First-principles data

When the (110) facet of V2CoPd (P4/mmm, No. 123) (slab thickness = 3.7 Å) is calculated with MS-PBEl (remark: doubtful: it includes the strain energy of another functional's geometry), the specific surface energy is 2.60 J/m2.
When the (001) facet of WCo8 (I4/mmm, No. 139) (slab thickness = 3.5 Å) is calculated with PBEsol, the net magnetization is 1.19 Bohr magnetons per atom.
When La3NOS2 (C2/m, No. 12) is calculated with r2SCAN (remark: doubtful), the harmonic mean of the directional hole effective masses is 3.156 m0.
When a neutral Al vacancy (next to 2 Al and 8 Mg) in BaMg9Al3 (P-1) (26-atom cell, from the pure elements) is calculated with PBEsol (remark: doubtful), the defect formation enthalpy ΔHf is 0.83 eV.
We ran HSE06 on TiRhPdCu (Pmmm, No. 47) and found that its electronic density of states near the Fermi level (within about 0.4 eV) is 0.251 states/eV per atom.
When the (110) facet of Zr4AgZn (P4/mmm, No. 123) (slab thickness = 9.2 Å) is calculated with BEEF-vdW, the E_vac − EF is 4.15 eV.
We ran sX-LDA on the Ca_K defect in Rb2KNbO4 (I-42m, No. 121) (1 out of 4) (remark: doubtful) and found that its total magnetization of the cell is 0.428 μB and its max. atomic spin moment ms is 0.036 μB.
When the (11-20) surface of Ga4AlPSb4 (R3m) (8.5 Å film) is calculated with PBEsol, the E_vac − E_CBM is 4.07 eV.
We ran vdW-DF-cx on SrCaMg4O6 (C2, No. 5) (remark: doubtful: it includes the strain energy of another functional's geometry) and found that its energy of mixing ΔE_mix (reference states: SrCa5O6 and SrMg5O6, both in space group C2/m) is 37.37 meV per atom.
We ran M06-HF on the Se_Si defect in CdI2-type SiS2 (1 out of 9) and found that its calculated largest Eg near the Fermi energy is 5.891 eV and its calculated ε(lowest unoccupied) − ε(highest occupied) is 5.891 eV.
When the neutral Ni_Pt defect in Fe2PtPdNi8 (P4/mmm, No. 123) (48-atom supercell, elemental reference states) is calculated with r2SCAN, the defect formation enthalpy ΔHf is 0.11 eV.
We ran r2SCAN on a neutral Ar interstitial in La2PtPdP2 (P-6m2) (24-atom cell) and found that its electronic density of states near the Fermi level (within about 0.4 eV) is 0.295 states/eV per atom.
When ScZr5N6 (C2/m) is calculated with r2SCAN, the unit cell dimension a is 5.597 Å, the lattice parameter b is 9.707 Å and the c lattice constant is 5.592 Å.
We ran r²SCAN+SOC on the Be_Pd defect in MoSi2-type Ti2Pd (1 out of 9) (remark: doubtful: it includes the strain energy of another functional's geometry) and found that its substitution energy E_sub is 1.52 eV.
When In3Al2As5 (I-4m2, No. 119) is calculated with LDA, the calculated largest Eg near the Fermi energy is 0.205 eV and the calculated ε(lowest unoccupied) − ε(highest occupied) is 0.205 eV.
We ran PBEsol on the Sn_B defect (6-fold site) in alpha-B (1 out of 48) and found that its substitution energy E_sub is 7.26 eV.
When Nb6Mo5Ge (Immm, No. 71) is calculated with HSE06, the calculated Eg is 0.00 eV.
When CdHgSe2 (Cm) is calculated with Stillinger-Weber (force field), the cell volume per atom is 27.9 Å³/atom.
We ran PET-MAD-S 1.6 (machine-learned potential) on Sr4AsP3F4 (Cm, No. 8) and found that its polycrystalline shear wave velocity is 2.518 km s⁻¹ and its θD^el is 309.7 K.
We ran HSE06 on the (100) facet of Sc5CO5 (C2/m, No. 12) (slab thickness = 9.4 Å) and found that its electronic density of states near the Fermi level (within about 0.2 eV) is 0.417 states/eV per atom.
We ran r2SCAN on P substituting for S (site 3 of 3) in MgCd3S3Se (Pm) (1 in 12) and found that its substitution energy E_sub is 2.93 eV.
When Co2PtNi2 (R-3m) is calculated with EAM (force field), the bulk modulus B is 176 GPa.
We ran LDA on BiSbSTeSe (Cm) (remark: doubtful: it includes the strain energy of another functional's geometry) and found that its energy of mixing ΔE_mix (reference states: BiSbSTe2 and BiSbSSe2, both in space group Cm) is 11.74 meV per atom.
We ran PET-OMAD-S (machine-learned potential) on Ca substituting for Ta (3-fold site) in TaN (P-62m) (1 in 18) and found that its substitution energy E_sub is 1.67 eV.